Computed values

Within HSE06, a carbon–tin defect pair (C_Si–Sn_Si) in Si (elemental silicon) (in its lowest form at each charge) is found to have a change in formation energy at a hydrostatic volume change of -1.5% (charge 0) of -120 meV, a change in formation energy at a hydrostatic volume change of +1.5% (charge 0) of 115 meV, a change in formation energy at -2% biaxial strain in the (001) plane in the most favourable orientation (charge 0) of -207 meV, a change in formation energy at +2% biaxial strain in the (001) plane in the most favourable orientation (charge 0) of 186 meV, a change in formation energy at -1% strain under uniaxial stress along [110] in the most favourable orientation (charge 0) of -54 meV and a change in formation energy at +1% strain under uniaxial stress along [110] in the most favourable orientation (charge 0) of 38 meV.
Within HSE06, a vacancy of O next to interstitial H in HfO2 (Pca21) (in its lowest form at each charge) (remark: not checked against measurements) is found to have a change in formation energy at a hydrostatic volume change of -1.5% (charge -3, Fermi level at the valence band top) of 144 meV, a change in formation energy at a hydrostatic volume change of +1.5% (charge -3, Fermi level at the valence band top) of -133 meV, a change in formation energy at -2% biaxial strain in the (001) plane (charge -3, Fermi level at the valence band top) of -79 meV, a change in formation energy at +2% biaxial strain in the (001) plane (charge -3, Fermi level at the valence band top) of -78 meV, a change in formation energy at -1% strain under uniaxial stress along [100] (charge -3, Fermi level at the valence band top) of -77 meV and a change in formation energy at +1% strain under uniaxial stress along [100] (charge -3, Fermi level at the valence band top) of 57 meV.